Calculated properties

1. LaBiS3 (Pnma): DFT (r2SCAN) ρ 5.82 g/cm3, energy relative to competing phases 23 meV per atom, cohesive energy E_c 4.47 eV per atom
2. PbAuTe3 (R3m), no spin: optB86b-vdW ρ 8.98 g/cm3, DOS at the Fermi level 0.544 per eV per atom